Computed values

Formula, Symmetry, Theory, Result, expt.
BiSbO3, #33, r2SCAN, mass density 7.09 g/cm³; formation energy with respect to competing phases 16 meV per atom; cohesive energy of the solid 4.03 eV/atom, -
V2B2C, #166, r2SCAN, mass density 5.41 g/cm³; formation energy with respect to competing phases 103 meV per atom; cohesive energy of the solid 6.50 eV/atom; D(EF) 0.48 per eV per atom, -
Pd6Ca2B, #225, r2SCAN, mass density 8.46 g/cm³; cohesive energy of the solid 4.58 eV/atom; D(EF) 0.21 per eV per atom, -
α-Bi2O3, P21/c, r2SCAN, mass density 9.27 g/cm³; formation energy with respect to competing phases -44 meV per atom; cohesive energy of the solid 3.90 eV/atom, "density 9.371 g/cm³ (α (bismite), 298 K, X-ray density), cohesive energy 1735.6 kJ/mol (298 K, enthalpy of atomisation at 298.15 K)"
HgCdBe3Se5, Cc, r2SCAN+rVV10, mass density 5.82 g/cm³; formation energy with respect to competing phases 39 meV per atom; cohesive energy of the solid 3.44 eV/atom, -
Lu12Zr10GeSiO42, Cm, r2SCAN, mass density 6.24 g/cm³; formation energy with respect to competing phases 120 meV per atom; cohesive energy of the solid 7.17 eV/atom, -
ordered Li4Ba1.5Sr1.5Si2N6, #3, r2SCAN+rVV10, mass density 4.43 g/cm³; formation energy with respect to competing phases 9 meV per atom; cohesive energy of the solid 4.48 eV/atom, -
MnSiAsSe, #87, r2SCAN, mass density 3.79 g/cm³; formation energy with respect to competing phases 263 meV per atom; cohesive energy of the solid 3.59 eV/atom; D(EF) 0.29 per eV per atom, -
Mg7O7HF, #164, r2SCAN+rVV10, mass density 3.44 g/cm³; formation energy with respect to competing phases 23 meV per atom; cohesive energy of the solid 5.16 eV/atom, -
HgOS, #40, r2SCAN+rVV10, mass density 7.18 g/cm³; formation energy with respect to competing phases -39 meV per atom; cohesive energy of the solid 2.99 eV/atom, -
W17Re12, I-43m, r2SCAN, mass density 19.56 g/cm³; formation energy with respect to competing phases 82 meV per atom; cohesive energy of the solid 7.72 eV/atom; D(EF) 0.82 per eV per atom, -
CuSO4·H2O, #2, r2SCAN, mass density 3.33 g/cm³; formation energy with respect to competing phases -15 meV per atom; cohesive energy of the solid 4.05 eV/atom, -
CdLi4Ge2Te2Se5, #1, r2SCAN+rVV10, mass density 4.34 g/cm³; formation energy with respect to competing phases 15 meV per atom; cohesive energy of the solid 3.25 eV/atom, -
Zr3AlN, Cmcm, r2SCAN, mass density 5.97 g/cm³; formation energy with respect to competing phases -44 meV per atom; cohesive energy of the solid 6.19 eV/atom; D(EF) 0.51 per eV per atom, -
Pd3Te, #139, r2SCAN, mass density 9.43 g/cm³; formation energy with respect to competing phases 89 meV per atom; cohesive energy of the solid 3.83 eV/atom; D(EF) 0.79 per eV per atom, -
Mn5Al8, I4/m, r2SCAN, mass density 4.46 g/cm³; formation energy with respect to competing phases 44 meV per atom; cohesive energy of the solid 3.69 eV/atom; D(EF) 0.38 per eV per atom, -
IrRuBaB2, #119, r2SCAN, mass density 8.35 g/cm³; formation energy with respect to competing phases -25 meV per atom; cohesive energy of the solid 6.08 eV/atom; D(EF) 0.54 per eV per atom, -
SnCd4Zr5B8, #156, r2SCAN, mass density 7.19 g/cm³; cohesive energy of the solid 5.46 eV/atom; D(EF) 0.224 per eV per atom, -
Li2FeO4, Fd-3m, r2SCAN+rVV10, mass density 3.38 g/cm³; formation energy with respect to competing phases 131 meV per atom; cohesive energy of the solid 4.35 eV/atom, -
Lu3AuO6, P-1, r2SCAN, mass density 10.47 g/cm³; formation energy with respect to competing phases -31 meV per atom; cohesive energy of the solid 6.27 eV/atom, -
KPt3Ga4, P4/mmm, r2SCAN, mass density 9.80 g/cm³; formation energy with respect to competing phases 68 meV per atom; cohesive energy of the solid 4.21 eV/atom; D(EF) 0.46 per eV per atom, -
SnNiLi, #194, r2SCAN+rVV10, mass density 6.82 g/cm³; formation energy with respect to competing phases 32 meV per atom; cohesive energy of the solid 3.63 eV/atom; D(EF) 0.35 per eV per atom, -
Ga6ZnGe2S14, #5, r2SCAN, mass density 3.59 g/cm³; formation energy with respect to competing phases 21 meV per atom; cohesive energy of the solid 3.65 eV/atom, -
Cu3SrLi4F12, #204, r2SCAN, mass density 4.36 g/cm³; formation energy with respect to competing phases -14 meV per atom; cohesive energy of the solid 4.27 eV/atom, -